With r²SCAN+rVV10, we obtain for the reaction SiH2Cl* → SiHCl* + H* (decomposition of an adsorbed fragment; the group's H moves to a surface Si atom that is three or more bonds from its site, and its Si atom bonds to a surface Si atom that is two bonds from its site) at the two atoms of one dimer (Si-SiH2Cl and Si-Cl) on otherwise uncovered silicon (001) surface with 2×1 periodicity (periodic surface cell, 2.36 nm²) (remark: a bare dimer is flat rather than buckled in some state) a length of the new H-Si bond in the product of 1.49 Å and a length of the new Si-Si bond in the product of 2.42 Å.